r2SCAN run on ordered ZnGe0.5Si0.5P2 (I-4) finished: square root of the per-axis mean-square displacement (MSD) of Zn at 298 K = 0.092 Å, square root of the per-axis mean-square displacement (MSD) of Ge at 298 K = 0.077 Å, square root of the per-axis mean-square displacement (MSD) of Si at 298 K = 0.076 Å, square root of the per-axis mean-square displacement (MSD) of P at 298 K = 0.078 Å
r2SCAN+rVV10 run on BaSn2S5 (Pccn) finished: square root of the per-axis mean-square displacement (MSD) of Ba at 298 K = 0.116 Å, square root of the per-axis mean-square displacement (MSD) of Sn at 298 K = 0.103 Å, square root of the per-axis mean-square displacement (MSD) of S at 298 K = 0.111 Å
r2SCAN run on Ca(N3)2 (Fddd) finished: square root of the per-axis mean-square displacement (MSD) of Ca at 298 K = 0.096 Å, square root of the per-axis mean-square displacement (MSD) of N at 298 K = 0.119 Å
r2SCAN+rVV10 run on antifluorite sodium telluride finished: square root of the per-axis mean-square displacement (MSD) of Na at 298 K = 0.154 Å, square root of the per-axis mean-square displacement (MSD) of Te at 298 K = 0.127 Å
r2SCAN run on Sr4Zn6F19 (I23) finished: square root of the per-axis mean-square displacement (MSD) of Sr at 298 K = 0.096 Å, square root of the per-axis mean-square displacement (MSD) of Zn at 298 K = 0.098 Å, square root of the per-axis mean-square displacement (MSD) of F at 298 K = 0.114 Å
r2SCAN run on ZrCuGeAs (P4/nmm) finished: square root of the per-axis mean-square displacement (MSD) of Zr at 298 K = 0.064 Å, square root of the per-axis mean-square displacement (MSD) of Cu at 298 K = 0.093 Å, square root of the per-axis mean-square displacement (MSD) of Ge at 298 K = 0.069 Å, square root of the per-axis mean-square displacement (MSD) of As at 298 K = 0.069 Å
r2SCAN run on LiCrSnS4 (Imma) finished: square root of the per-axis mean-square displacement (MSD) of Li at 298 K = 0.123 Å, square root of the per-axis mean-square displacement (MSD) of Cr at 298 K = 0.080 Å, square root of the per-axis mean-square displacement (MSD) of Sn at 298 K = 0.088 Å, square root of the per-axis mean-square displacement (MSD) of S at 298 K = 0.087 Å
r2SCAN run on La2Al2GeS8 (Cmc2_1) finished: square root of the per-axis mean-square displacement (MSD) of La at 298 K = 0.100 Å, square root of the per-axis mean-square displacement (MSD) of Al at 298 K = 0.094 Å, square root of the per-axis mean-square displacement (MSD) of Ge at 298 K = 0.091 Å, square root of the per-axis mean-square displacement (MSD) of S at 298 K = 0.103 Å
r2SCAN run on sillenite bismuth silicon oxide finished: square root of the per-axis mean-square displacement (MSD) of Bi at 298 K = 0.103 Å, square root of the per-axis mean-square displacement (MSD) of Si at 298 K = 0.084 Å, square root of the per-axis mean-square displacement (MSD) of O at 298 K = 0.112 Å
r2SCAN run on Ag3F4 (P6_3/m) finished: square root of the per-axis mean-square displacement (MSD) of Ag at 298 K = 0.165 Å, square root of the per-axis mean-square displacement (MSD) of F at 298 K = 0.192 Å
r2SCAN run on bcc barium metal finished: square root of the per-axis mean-square displacement (MSD) of Ba at 298 K = 0.184 Å
r2SCAN+U run on Be3Mn4Si3O12S (P-43n) finished: square root of the per-axis mean-square displacement (MSD) of Be at 298 K = 0.078 Å, square root of the per-axis mean-square displacement (MSD) of Mn at 298 K = 0.086 Å, square root of the per-axis mean-square displacement (MSD) of Si at 298 K = 0.067 Å, square root of the per-axis mean-square displacement (MSD) of O at 298 K = 0.085 Å, square root of the per-axis mean-square displacement (MSD) of S at 298 K = 0.090 Å
r2SCAN run on Sr3In11 (Immm) finished: square root of the per-axis mean-square displacement (MSD) of Sr at 298 K = 0.129 Å, square root of the per-axis mean-square displacement (MSD) of In at 298 K = 0.141 Å
r2SCAN run on YBiCu2O2S2 (P4mm) finished: square root of the per-axis mean-square displacement (MSD) of Y at 298 K = 0.079 Å, square root of the per-axis mean-square displacement (MSD) of Bi at 298 K = 0.081 Å, square root of the per-axis mean-square displacement (MSD) of Cu at 298 K = 0.143 Å, square root of the per-axis mean-square displacement (MSD) of O at 298 K = 0.081 Å, square root of the per-axis mean-square displacement (MSD) of S at 298 K = 0.095 Å
r2SCAN run on Sr2AgAuO4 (C2/m) finished: square root of the per-axis mean-square displacement (MSD) of Ag at 298 K = 0.112 Å, square root of the per-axis mean-square displacement (MSD) of Sr at 298 K = 0.092 Å, square root of the per-axis mean-square displacement (MSD) of Au at 298 K = 0.076 Å, square root of the per-axis mean-square displacement (MSD) of O at 298 K = 0.097 Å
r2SCAN run on RuSbS (P21/c) finished: square root of the per-axis mean-square displacement (MSD) of Ru at 298 K = 0.052 Å, square root of the per-axis mean-square displacement (MSD) of Sb at 298 K = 0.060 Å, square root of the per-axis mean-square displacement (MSD) of S at 298 K = 0.062 Å
r2SCAN run on Cs2AsOF5 (I4mm) finished: square root of the per-axis mean-square displacement (MSD) of Cs at 298 K = 0.163 Å, square root of the per-axis mean-square displacement (MSD) of As at 298 K = 0.145 Å, square root of the per-axis mean-square displacement (MSD) of O at 298 K = 0.170 Å, square root of the per-axis mean-square displacement (MSD) of F at 298 K = 0.181 Å
r2SCAN run on BaMg5Si3 (Cmcm) finished: square root of the per-axis mean-square displacement (MSD) of Ba at 298 K = 0.124 Å, square root of the per-axis mean-square displacement (MSD) of Mg at 298 K = 0.114 Å, square root of the per-axis mean-square displacement (MSD) of Si at 298 K = 0.101 Å
r2SCAN+rVV10 run on Y4GeTe4 (C2/m) finished: square root of the per-axis mean-square displacement (MSD) of Y at 298 K = 0.089 Å, square root of the per-axis mean-square displacement (MSD) of Ge at 298 K = 0.082 Å, square root of the per-axis mean-square displacement (MSD) of Te at 298 K = 0.093 Å
r2SCAN run on ErPt3 (Pm-3m) finished: square root of the per-axis mean-square displacement (MSD) of Er at 298 K = 0.065 Å, square root of the per-axis mean-square displacement (MSD) of Pt at 298 K = 0.066 Å
r2SCAN run on SrPd3O4 (Pm-3n) finished: square root of the per-axis mean-square displacement (MSD) of Sr at 298 K = 0.067 Å, square root of the per-axis mean-square displacement (MSD) of Pd at 298 K = 0.059 Å, square root of the per-axis mean-square displacement (MSD) of O at 298 K = 0.071 Å
r2SCAN run on dimolybdenum carbide (P-31m) finished: square root of the per-axis mean-square displacement (MSD) of Mo at 298 K = 0.059 Å, square root of the per-axis mean-square displacement (MSD) of C at 298 K = 0.063 Å
r2SCAN+rVV10 run on CaMg5Bi4 (P-3m1) finished: square root of the per-axis mean-square displacement (MSD) of Ca at 298 K = 0.123 Å, square root of the per-axis mean-square displacement (MSD) of Mg at 298 K = 0.136 Å, square root of the per-axis mean-square displacement (MSD) of Bi at 298 K = 0.116 Å
r2SCAN+rVV10 run on Ba3Mg2Sb4 (C2/m) finished: square root of the per-axis mean-square displacement (MSD) of Ba at 298 K = 0.113 Å, square root of the per-axis mean-square displacement (MSD) of Mg at 298 K = 0.115 Å, square root of the per-axis mean-square displacement (MSD) of Sb at 298 K = 0.108 Å
r2SCAN+rVV10 run on BiSe2 (C2/m) finished: square root of the per-axis mean-square displacement (MSD) of Bi at 298 K = 0.138 Å, square root of the per-axis mean-square displacement (MSD) of Se at 298 K = 0.130 Å
r2SCAN+U run on BiCoO(AsO4) (P-1) finished: square root of the per-axis mean-square displacement (MSD) of Bi at 298 K = 0.086 Å, square root of the per-axis mean-square displacement (MSD) of Co at 298 K = 0.088 Å, square root of the per-axis mean-square displacement (MSD) of As at 298 K = 0.077 Å, square root of the per-axis mean-square displacement (MSD) of O at 298 K = 0.100 Å
r2SCAN run on AgInCr4S8 thiospinel finished: square root of the per-axis mean-square displacement (MSD) of Ag at 298 K = 0.109 Å, square root of the per-axis mean-square displacement (MSD) of In at 298 K = 0.085 Å, square root of the per-axis mean-square displacement (MSD) of Cr at 298 K = 0.078 Å, square root of the per-axis mean-square displacement (MSD) of S at 298 K = 0.083 Å
r2SCAN+U run on Sr2NiTeO6 (P21/c) finished: square root of the per-axis mean-square displacement (MSD) of Sr at 298 K = 0.082 Å, square root of the per-axis mean-square displacement (MSD) of Ni at 298 K = 0.067 Å, square root of the per-axis mean-square displacement (MSD) of Te at 298 K = 0.053 Å, square root of the per-axis mean-square displacement (MSD) of O at 298 K = 0.092 Å
r2SCAN run on Cs3GdSb2O6 (P-3m1) finished: square root of the per-axis mean-square displacement (MSD) of Cs at 298 K = 0.120 Å, square root of the per-axis mean-square displacement (MSD) of Gd at 298 K = 0.084 Å, square root of the per-axis mean-square displacement (MSD) of Sb at 298 K = 0.086 Å, square root of the per-axis mean-square displacement (MSD) of O at 298 K = 0.117 Å
r2SCAN run on BaMg2 (P63/mmc) finished: square root of the per-axis mean-square displacement (MSD) of Ba at 298 K = 0.137 Å, square root of the per-axis mean-square displacement (MSD) of Mg at 298 K = 0.140 Å
r2SCAN run on monoclinic calcium gallate finished: square root of the per-axis mean-square displacement (MSD) of Ca at 298 K = 0.097 Å, square root of the per-axis mean-square displacement (MSD) of Ga at 298 K = 0.078 Å, square root of the per-axis mean-square displacement (MSD) of O at 298 K = 0.101 Å
r2SCAN run on Sr3Mg2Cu2P4 (P-3m1) finished: square root of the per-axis mean-square displacement (MSD) of Sr at 298 K = 0.088 Å, square root of the per-axis mean-square displacement (MSD) of Mg at 298 K = 0.089 Å, square root of the per-axis mean-square displacement (MSD) of Cu at 298 K = 0.096 Å, square root of the per-axis mean-square displacement (MSD) of P at 298 K = 0.083 Å